First-principles data

PBEsol predicts that a (11-20) slab of Al4NP3 (R3m, No. 160) (film thickness 9.2 Å) has an avg. NN distance r_NN of 2.155 Å, a vertical distance between the film's topmost and bottommost nuclei of 8.244 Å and a shortest interatomic distance of 1.808 Å.

PBEsol gives a (100) slab of Y2Co2Ga (Cmmm, No. 65) (film thickness 3.7 Å) a surface energy per unit area of 1.49 J m-2.